Simulation summary

| Crystal | Symmetry | System | Theory | Surface energy [J m⁻²] |
|---|---|---|---|---|
| Ga₃SiCN₃ | Pmn2₁ | (100)-oriented surface | r²SCAN | 2.12 |